Calculated properties

At the PBEsol+DMFT at 600 K level, BeCoSiO4 [I-4] (double counting: following, kelvin: 600) shows an average long-lived magnetic moment of the Co atoms from DMFT of 2.9 μ_B.